Computed values

With LAK on r²SCAN geometries, we obtain for an O atom (bonded to 2 Ga and 1 Zn; 2.78 Å from the defect) at an O vacancy holding one H (charge +1; as H on metal; the missing O was bonded to 1 Ga and 3 Zn; nearest metals Ga at 1.8 Å, Zn at 2.1 Å, Zn at 2.3 Å, Zn at 2.8 Å and Zn at 2.9 Å) in melt-quenched amorphous InGaZnO$_{4}$ (quench rate 270 K/ps) (remark: such values missed their lab check; a learned potential made the glass) a C_Q (e²qQ/h) of ¹⁷O of 4.32 MHz.